We ran HSE06-D3(BJ)//r2SCAN+rVV10 on the etch step (*O)(*Si)(*SiH)SiH + HCl(g) → (*O)(*Si)SiHCl + *SiH2 (HCl breaking the Si-Si dimer bond; O inserted in one of its back bonds) on Si(100)-(2×1):H with one H on each dimer atom (1.18 nm² cell) (remark: not checked against measurements) and found that its E_ads of the reactant prior to reaction (more negative = stronger binding) is -0.34 eV and its ΔE_rxn (separated reactants → product) is -1.25 eV.